First-principles data

Compound, Case, Method, Remark, E_CBM(0.56 Γ→K) − E_vac (top side) [eV], CBM weight on layer 1 from the bottom [%], CBM weight on layer 2 from the bottom [%], CBM weight on layer 3 from the bottom [%], CBM weight on layer 4 from the bottom [%], CBM weight on layer 5 from the bottom [%]
"MoSe2, 5 layers, AbA CaC AbA BcB CaC stacking", "site letters run upward through the stack, cations lowercase and anions uppercase", HSE06 on r²SCAN+rVV10 geometries, not checked against measurements, -4.010, 13, 40, 31, 13, 3